First-principles data

diffusion of the pair of substitutional Ag and a vacancy on Ru sites along the Σ3 (112)[1-10] symmetric tilt grain boundary in CsCl-type RuAl; GGA-PBEsol (remark: not checked against measurements); segregation energy relative to the same defect in bulk RuAl (negative = favourable): -0.71 eV